We ran HSE06 hybrid DFT on V₂Au (C2/m) and found that its calculated bandgap energy is 0.00 eV.